First-principles data

| Formula | Symmetry | Case | Method | Computed E_gap [eV] |
|---|---|---|---|---|
| Ga2AlPAs2 | #5 | +2.25% equibiaxial strain in (001), other strain components zero | PBE+D3(BJ) | 1.0 |
| Hf3N2O3 | #63 | - | PBE | 3.3 |